Task: estimate the r²SCAN with semicore states result for an O atom (bonded to 3 In and 1 Ga at 1.90 to 2.25 Å) in amorphous In-Ga-Zn oxide (In:Ga:Zn = 2:3:1) (defect-free, quenched sample 8) (remark: such values missed their lab check; a learned potential made the glass).
Answer: ¹⁷O quadrupolar coupling constant C_Q 2.54 MHz

Task: estimate the LAK on r²SCAN geometries result for an O atom (bonded to 3 In and 1 Zn at 1.94 to 2.50 Å) in amorphous indium-zinc oxide (2:1 In:Zn) (defect-free, melt-quenched sample 7) (remark: such values missed their lab check; a learned potential made the glass).
Answer: ¹⁷O quadrupolar coupling constant C_Q -2.20 MHz

Q: What does r²SCAN give for an O atom (bonded to 1 Ga and 3 Zn; to 1 Ga and 2 Zn without the defect; 2.46 Å from the defect) at interstitial H (charge -1; as H on metal; nearest metals Zn at 1.7 Å, Ga at 1.8 Å, Ga at 2.7 Å, Zn at 2.8 Å and Zn at 3.0 Å) in amorphous gallium-zinc oxide (1:2 Ga:Zn) (remark: such values missed their lab check; a learned potential made the glass; usually not the lowest form at this charge; includes a lasting rearrangement of the glass)?
A: The ¹⁷O quadrupolar coupling constant C_Q is 2.88 MHz and the asymmetry parameter η of the electric field gradient tensor is 0.23.

Q: What does HSE06 on r²SCAN geometries give for an O atom (bonded to 2 In and 2 Ga; 3.28 Å from the defect) at interstitial H (charge -1; as H on metal; nearest metals Ga at 1.6 Å, Zn at 2.7 Å, Ga at 3.1 Å, Ga at 3.2 Å and Zn at 3.3 Å) in amorphous In-Ga-Zn oxide (In:Ga:Zn = 1:4:1) (remark: such values missed their lab check; a learned potential made the glass; usually not the lowest form at this charge)?
A: The ¹⁷O quadrupolar coupling constant C_Q is -3.16 MHz.

Q: What does LAK on r²SCAN geometries give for an O atom (bonded to 3 In at 2.11 to 2.15 Å) in amorphous multicomponent oxide with In, Ga and Zn cations in a mole ratio of 3:2:1 (defect-free, melt-quenched sample 3) (remark: such values missed their lab check; a learned potential made the glass)?
A: The ¹⁷O quadrupolar coupling constant C_Q is 4.59 MHz.

Q: What does LAK on r²SCAN geometries give for an O atom (bonded to 3 Ga at 1.85 to 1.90 Å) (the 3rd highest in coupling of 3 such) in amorphous indium-gallium oxide (1:5 In:Ga) (defect-free, melt-quenched sample 7) (remark: such values missed their lab check; a learned potential made the glass)?
A: The ¹⁷O quadrupolar coupling constant C_Q is 4.91 MHz.

Q: What does LAK on r²SCAN geometries give for an O atom (bonded to 2 Ga and 1 Zn at 1.82 to 1.95 Å) in amorphous gallium-zinc oxide (2:1 Ga:Zn) (defect-free, melt-quenched sample 3) (remark: such values missed their lab check; a learned potential made the glass)?
A: The ¹⁷O quadrupolar coupling constant C_Q is 4.57 MHz.

Task: estimate the LAK on r²SCAN geometries result for an O atom (bonded to 3 In and 1 Ga at 1.83 to 2.26 Å) (the lower in coupling of 2 such) in amorphous In-Ga oxide (In:Ga = 2:1) (defect-free, quenched sample 3) (remark: such values missed their lab check; a learned potential made the glass).
Answer: ¹⁷O quadrupolar coupling constant C_Q -3.27 MHz